DFT-r2SCAN predicts that the cerium hafnium oxide CeHf3O8 (space group P-1, triclinic) has a 1D u_rms(Ce) at 0 K of 0.030 Å, a 1D u_rms(Hf) at 0 K of 0.028 Å and a 1D u_rms(O) at 0 K of 0.055 Å.